Crystal, Space group, Case, Theory, Remark, Result
reaction MoCp(CO)2(NO)* → Mo(CO)2(NO)* + (Cp)* on Mo(110), -, -, harmonic transition-state theory on RPBE//rev-vdW-DF2, it probably has a faster way to split; DFT didn't follow the whole path, "log10 of the forward rate constant in s⁻¹ (200 °C) -15.0; log10 of the forward rate constant in s⁻¹ (300 °C) -10.0; log10 of the forward rate constant in s⁻¹ (400 °C) -6.4; log10 of the backward rate constant in s⁻¹ (300 °C, per site at unit coverages) -7.1; log10 of the reaction probability per collision from the gas (300 °C) -0.2"
AlP, No. 216, "CTB on (111), a rotation twin, repeated every 35 Å", HSE06 on r²SCAN geometries, not checked against measurements, calculated band gap without the fault 2.281 eV
ZnF2(110), -, "ligand transfer F* + Si(CH3)4 → CH3* + SiF(CH3)3, which hands CH3 to a top Zn atom (originally bonded to 5 F), 1.65 nm² cell", HSE06-D3(BJ)//r²SCAN+rVV10, not checked against measurements, "adsorption energy before reaction (negative if bound) -0.90 eV; reaction energy (from the separated reactants to the separated products) 0.62 eV; reaction energy (from the separated reactants to the adsorbed products, before desorption) -0.44 eV; desorption energy of the gaseous product 1.06 eV"
the gas-phase oxidative addition Pt(CH3)2(CO) + NH3 → PtH(CH3)2(NH2)(CO), -, -, transition-state theory with Eckart tunneling on ωB97M-V//ωB97X-D3(BJ), this method missed its lab check on rates; may be far slower at low pressure, "log10 of the rate constant in cm³ molecule⁻¹ s⁻¹ (100 °C, high-pressure limit) -27.8; log10 of the rate constant in cm³ molecule⁻¹ s⁻¹ (200 °C, high-pressure limit) -24.8; log10 of the rate constant in cm³ molecule⁻¹ s⁻¹ (300 °C, high-pressure limit) -22.8; log10 of the rate constant in cm³ molecule⁻¹ s⁻¹ (400 °C, high-pressure limit) -21.3"
N(CH3)2 adlayer on Si-terminated Mo3Si(110), -, 1.35 nm² cell, RPBE//rev-vdW-DF2, "not checked against measurements; a forced packing, past saturation", "mean formation energy per adsorbate (6.7 per nm², against CH4(g), NH3(g) and H2(g)) 3.49 eV; mean formation energy per adsorbate (7.4 per nm², against CH4(g), NH3(g) and H2(g)) 3.95 eV"
SiF3I⁺ → F⁺ + SiF2I in the gas phase, -, -, ωB97M-V//ωB97X-D3(BJ), not checked against measurements, dissociation energy at 0 K 13.90 eV
free-standing monolayer 1H-MoS2 with one Nb_Mo substitutional defect and one adsorbed Ru atom, -, -, r²SCAN+rVV10, not checked against measurements; assumes that the spin changes freely, barrier to pass through the sheet from where it lands 3.36 eV
gaseous BMe2(NHtBu), -, name: (tert-butylamino)dimethylborane, r²SCAN-D4//ωB97X-D3(BJ), not checked against measurements, adiabatic ionization energy 8.26 eV
gaseous ZrCpBr2⁻, -, anion of: dibromo(cyclopentadienyl)zirconium, ωB97M-V//ωB97X-D3(BJ), a ground state's spin is unsure, ground-state spin multiplicity 3
"near-interface dangling-bond defect on a Si atom bonded to three other Si atoms, in HfO2/SiO2 on (001) silicon", -, "0.6 Å into the Si from interface 4, the lower (001) face of Si against SiO2, total charge 0, reaction: Si• + NH3 → Si-NH2 + H", HSE06 + transition-state theory with a kT/h prefactor, "one path at one site in one model; the bonds that change differ from those named; the released atom ends up bonded, not free; not checked against measurements", log10 of the zero-point-corrected forward rate per second (at 125 °C) -2.9; log10 of the zero-point-corrected forward rate per second (at 400 °C) 3.8
low-density a-InGaZnO4 model with ρ = 5.53 g·cm⁻³, -, "Ga atom (bonded to 4 O; 3.61 Å from the defect) at an O vacancy (charge +2; the missing O was bonded to 1 Ga and 3 Zn; nearest metals Ga at 2.3 Å, Zn at 2.6 Å, Zn at 3.1 Å, Zn at 3.5 Å and Ga at 3.6 Å)", r²SCAN, such values missed their lab check; a learned potential made the glass, quadrupole coupling C_Q of ⁷¹Ga -22.3 MHz; field-gradient asymmetry η 0.69
neutral Sc atom interacting with a neutral Cu atom in vacuum, -, "lowest electronic state found, relative to the separate atoms", scalar-relativistic ωB97M-V, not checked against measurements, interaction energy (0.5 Å apart) 1100.6 eV; interaction energy (0.6 Å apart) 567.9 eV; interaction energy (0.7 Å apart) 315.2 eV; interaction energy (0.8 Å apart) 187.2 eV; interaction energy (0.9 Å apart) 116.0 eV; interaction energy (1 Å apart) 72.88 eV
zinc blende Ge0.5Si0.5, -, "H_i center, ordered model, charge +1, no free-carrier scattering, 1e20 defects/cm³", PBEsol (partly with r²SCAN force constants) + T-matrix and Boltzmann transport, "the same calculation in r2SCAN missed its lab check on dopants that give free carriers; the real, disordered material conducts heat much less well; rough, as an atom is too loosely held to be harmonic", "lattice thermal conductivity at 300 K (with only the defect's force-constant change, as if it had no mass) 67.8 W/(m K)"
hydroxylated (0001) surface of wurtzite ZnO with 5.6 bridging OH groups per nm², -, "surface Zn atom (bonded to 4 O; 1.3 Å below the adsorbate-free surface's top heavy atom; one of 2 alike) beside reacted HF (split into F (on Zn) and H (on O)), coverage 0.92 per nm²", HSE06 ΔSCF on r²SCAN+rVV10 geometries, "its lab check passed, but had no case like this; the slab has an unscreened polarization field; the slab's own field lowers the top's lines by roughly 0.2 eV against the substrate's; other products may be lower", core-level Zn 2p3/2 binding-energy shift (relative to the substrate's own line) 0.74 eV
Gd-doped antipolar orthorhombic Pbca ZrO2 with 6.25% Gd on the cation sites and 1.56% charge-compensating O vacancies on the O sites, -, "clamped to the polar phase's (111) plane at +1% biaxial strain, in its own lowest orientation, one quasi-random Zr30Gd2O63 cell", HSE06 on r²SCAN+rVV10 geometries, not checked against measurements; 4f levels left out, calculated band gap (counting any defect levels) 5.02 eV
In cluster with 6 atoms on a free-standing MoS2 single layer containing V_S at one in 16 top S sites, -, "lowest form found, unreacted with the surface", r²SCAN+rVV10, "this method missed its lab check; a larger cell may hold a lower, longer shape; the flat form isn't level", binding energy per atom against free atoms (positive if bound) 2.24 eV